single ruthenium adatom at a B step with a triangular microfacet on Ru(0001), with Si in every third edge site by RPBE (remark: the same calculation in r2SCAN+rVV10 missed its lab check on barriers; functionals disagree on its spin; the added element's arrangement is assumed) => E_d on the upper terrace (hop mechanism) 0.782 eV, activation energy for adatom hopping along the foot of the step 0.627 eV, E_a for step descent by hopping (initial state at the upper step edge) 0.658 eV, ES barrier for descent by hopping, E_saddle(step) − E_saddle(terrace) -0.020 eV, E_ex for descent of the step (from the upper edge) 0.269 eV, ΔE_ES for the exchange mechanism, E_TS(descent) − E_TS(terrace) -0.408 eV
Cu/Rh(111) (single adatom, B step, triangular microfacet) by PBEsol (remark: the same calculation in r2SCAN+rVV10 missed its lab check on barriers) => E_d on the upper terrace (hop mechanism) 0.131 eV, activation energy for adatom hopping along the foot of the step 0.515 eV, E_a for step descent by hopping (initial state at the upper step edge) 0.550 eV, ES barrier for descent by hopping, E_saddle(step) − E_saddle(terrace) 0.449 eV, E_ex for descent of the step (from the upper edge) 0.703 eV, ΔE_ES for the exchange mechanism, E_TS(descent) − E_TS(terrace) 0.601 eV
a single Cu adatom at an A step (with a square microfacet), with W in every second site of its edge, of Cu(111) by r²SCAN+rVV10 (remark: this method missed its lab check on barriers; the slab's magnetism may be an artefact; the added element's arrangement is assumed) => E_d on the upper terrace (hop mechanism) 0.070 eV, activation energy for adatom hopping along the foot of the step 0.381 eV, E_a for step descent by hopping (initial state at the upper step edge) 0.330 eV, ES barrier for descent by hopping, E_saddle(step) − E_saddle(terrace) -0.037 eV, E_ex for descent of the step (from the upper edge) 0.142 eV, ΔE_ES for the exchange mechanism, E_TS(descent) − E_TS(terrace) -0.225 eV
single Rh atom adsorbed at a close-packed step of Ir(100) by r²SCAN+rVV10 (remark: this method missed its lab check on barriers) => E_d on the upper terrace (hop mechanism) 1.021 eV, activation energy for adatom hopping along the foot of the step 0.923 eV, E_a for step descent by hopping (initial state at the upper step edge) 1.411 eV, ES barrier for descent by hopping, E_saddle(step) − E_saddle(terrace) 0.379 eV, E_ex for descent of the step (from the upper edge) 1.501 eV, ΔE_ES for the exchange mechanism, E_TS(descent) − E_TS(terrace) 0.469 eV